CH2OH(ads) → HCHO(ads) + H(ads) on the Ru(0001) surface was studied in harmonic transition-state theory on RPBE//rev-vdW-DF2, where its 200 °C forward rate constant, log10(k/s⁻¹) equals 7.3, its 300 °C forward rate constant, log10(k/s⁻¹) equals 8.4, its 400 °C forward rate constant, log10(k/s⁻¹) equals 9.1 and its common logarithm of the rate constant of the back reaction in s⁻¹ per site, at 300 °C and unit coverages equals 4.0.

An O atom (bonded to 3 Al at 1.79 to 1.84 Å; 2.5 Å from the defect's centre; 5.2 Å into the amorphous Al2O3 from the interface) at an O vacancy (charge -2; 4.4 Å into the amorphous Al2O3 from the interface) in a stack of amorphous Al2O3 on an amorphous SiO2 substrate was studied in PBEsol ΔSCF on HSE06 geometries (remark: atoms' shifts narrowly missed their lab check; one small model of the interface; includes a wider rearrangement of the stack), where its ΔE_B(O 1s) relative to the same atom in the defect-free system equals -1.04 eV, its O 1s ΔBE, initial-state part (with defect minus without, same atom) equals -0.80 eV and its final-state contribution to the O 1s core-level shift relative to the same atom without the defect equals -0.24 eV.

the gas-phase silylation reaction MoF6 + Si2H6 → Mo(SiH3)F5 + SiH3F was studied in transition-state theory with Eckart tunneling on PW6B95-D3(BJ)//ωB97X-D3(BJ) (remark: not checked against measurements), where its log10 rate constant (cm3 molecule-1 s-1, 100 °C, high-P limit) equals -35.2, its log10 rate constant (cm3 molecule-1 s-1, 200 °C, high-P limit) equals -30.8, its log10 rate constant (cm3 molecule-1 s-1, 300 °C, high-P limit) equals -27.9 and its log10 rate constant (cm3 molecule-1 s-1, 400 °C, high-P limit) equals -25.9.

gaseous CH2=CHCN (name: acrylonitrile) was studied in ωB97M-V//ωB97X-D3(BJ) (remark: not checked against measurements; more diffuse functions might bind the anion more; the ion is at best metastable), where its negative-ion vertical detachment energy equals 0.13 eV.

the gas-phase dissociative electron attachment e⁻ + ZrCl2(OMe)2 → ZrCl2(OMe)⁻ + OCH3 was studied in PBE0-D3(BJ)//ωB97X-D3(BJ) (remark: not checked against measurements), where its 0 K thermochemical threshold energy equals 3.96 eV.

Within transition-state theory on r2SCAN+rVV10, the reaction MoO2Cl2 → MoO2Cl* + Cl* at a full inhibitor layer of 1-hexyne (bound by BuCCH → C6H9* + ½ H2; 5.6 per nm²) on clean (100) surface of TiN (1.78 nm² periodic slab, gas held at 10 Pa) (remark: not checked against measurements; from a constrained structure, not a true saddle; the top may be a constrained point on the way into the layer; with estimated vibrations) is found to have a k_B T² d ln k/dT for the reaction from the adsorbed state at 400 °C of 0.53 eV, a log₁₀ of the Arrhenius prefactor for the surface reaction starting from the adsorbed state, in s⁻¹, at 400 °C of 12.2, a log10 of the surface reaction rate constant relative to the adsorbed state, k in s⁻¹, T = 400 °C of 8.2, a log10(k_−1/s⁻¹) for the reverse step at 400 °C of -7.1 and a log10 of the reaction probability at 400 °C of -5.4.

Within ωB97X-D3(BJ), gaseous Nb(NH2)4⁻ (triplet, anion of: tetraamidoniobium) (remark: a ground state's spin is unsure; the ion is at best metastable) is found to have a distance from central Nb to ligand N of 2.084 Å, a min ∠N-Nb-N of 95 deg and a max. bond angle N-Nb-N of 147 deg.

a slab model of the orthorhombic Pca21 HfO2 (100) surface (free-standing, 6 cation layers) (polar axis c, 1×2 cell, bare, doped with 1 Si for Hf per 51 Å² cell, dopants in the outermost cation layer) was studied in r2SCAN on r2SCAN+rVV10 geometries (remark: the same calculation in r2SCAN+rVV10 missed its lab check; the doped film is only metastable; includes the doped film's leaving its phase with the dopants in the middle), where its energy of segregation from the middle of the slab (negative if exothermic) equals -0.423 eV per Si.

the gas-phase reaction W((CH3)3CN)2(N(CH3)2)2 → W((CH3)3CN)(N(CH3)2)2 + (CH3)3CN was studied in ωB97M(2)//PBE0-D3(BJ) (remark: not checked against measurements; a species has a lower, rearranged form), where its 298 K enthalpy of reaction equals 527.0 kJ mol⁻¹.

an intermediate in the gas-phase ligand-exchange reaction ScBr3 + AlI3 → ScBr2I + AlBrI2 (singlet, with both the reactant and the product bonds) was studied in ωB97M-V//ωB97X-D3(BJ) (remark: not checked against measurements), where its enthalpy relative to the separated reactants at 298 K equals -144.3 kJ mol⁻¹.

Laves phase CsBi2 (r2SCAN-optimized geometry) was studied in r²SCAN (remark: without dispersion, so weakly bound layers or chains may lie too far apart), where its ballistic conductance per unit area across the (001) plane equals 0.481 ×10¹⁵ S/m², its ballistic conductance per unit area across the (110) plane equals 0.490 ×10¹⁵ S/m² and its ballistic conductance per unit area across the (111) plane equals 0.437 ×10¹⁵ S/m².

the antipolar Pbca phase of HfO2 with 37.5% Sn substitution on the cation sublattice (unstressed, disorder represented by a single Hf20Sn12O64 quasirandom cell) was studied in HSE06 on r2SCAN+rVV10 geometries (remark: not checked against measurements), where its calculated band gap E_g (counting any defect levels) equals 4.58 eV.

Within LC-ωPBE-D3(BJ)/SMD//B3LYP-D4, the aqueous cleavage of the Ge-S bond of Ge(OH)3-SGeH3 (a cluster model of sulfur-passivated germanium) by HF with H3O⁺ (associative route in 1 M pre-associated etchant with 3 extra explicit solvent waters) (remark: this method missed its lab check) is found to have a Gibbs energy change ΔG for forming the prereaction complex from the separated reactants at 25 °C of 20.2 kJ mol⁻¹, a G_rel of the 1st intermediate (adduct, T = 25 °C, referenced to separated reactants) of 53.1 kJ mol⁻¹, a relative free energy of the second transition structure (H transfer) at 25 °C, with the sum of the isolated reactants set to zero of 71.5 kJ mol⁻¹, a free energy of intermediate 2 (an adduct) with respect to the isolated reactants at 25 °C of 54.1 kJ mol⁻¹ and a G_rel of the product complex (25 °C, reference: infinitely separated reactants) of 40.7 kJ mol⁻¹.

Within a collision-limit estimate on PBE0-D3(BJ), the gas-phase reaction GaH2(OMe) → GaH(OMe) + H (remark: not checked against measurements) is found to have a log10 of an upper bound on the high-pressure rate constant in s⁻¹ at 200 °C of -18.3, a log10 of an upper bound on the high-pressure rate constant in s⁻¹ at 300 °C of -12.2 and a log10 of an upper bound on the high-pressure rate constant in s⁻¹ at 400 °C of -7.9.

the second transition state in the aqueous oxidation of the Si-H bond of Si-H at a corner of a ten-atom cage cut from silicon and capped with H, as on a (111) face (a cluster model of silicon) by HO2⁻ (3 further explicit waters, etchant at 1 mol/L, multistep oxidation; at this point: H-O forms, Si-H breaks and O-O breaks) was studied in B3LYP-D4/C-PCM, where its Si–H distance to the leaving group equals 1.590 Å and its modulus of the imaginary frequency ω_i equals 660 1/cm.

perovskite-structured SrHfO3 ((001) epilayer, +1% equibiaxial strain, Pnma, pseudocubic axes chosen so that a ≤ b) was studied in PBEsol (remark: the same calculation in r2SCAN+rVV10 missed its lab check; r2SCAN+rVV10 missed a lab check of how strain shifts anatase's soft mode), where its soft-mode wavenumber along a equals 122 1/cm, its soft phonon frequency for polarization along b equals 122 1/cm, its soft-mode wavenumber along c equals 119 1/cm, its proportion of the ionic dielectric response along a arising from the soft phonon equals 0.18, its soft-mode fraction of the ionic dielectric constant along b equals 0.18 and its soft-mode share of the c-axis lattice permittivity equals 0.29.